A (0001) film of CrSn2 (about 7 Å thick, with Mo for the outermost Cr) was studied in DFT-PBE (remark: doubtful), where its spin polarisation near the Fermi level equals -17.51 %.